Calculated properties

Within GGA-PBEsol, VPd3Ni2SiGe2 (Pm) is found to have an average distance d_avg from Si to the 9 nearest atoms of 2.465 Å and an average distance d_avg from Ge to the 9 nearest atoms of 2.532 Å.